Computed values

clean TiN(100) surface, I atom (bonded to Ti of the surface; one of 4 alike) of intact adsorbed SiI4, coverage 0.86 per nm²
functional: r²SCAN+rVV10
remark: partly dissociated, with a bond stretched by over 18%; at best metastable, as a reacted form is lower
adsorbate–substrate bond distance d(I–Ti): 2.85 Å
height h above the top non-H atom of the adsorbate-free slab: 2.8 Å